Computed values

Compound  Symmetry  Functional  Share of S p in the valence edge [%]  Share of Ag d in the valence edge [%]
Ag3AuS2  #166  r2SCAN+rVV10  35  31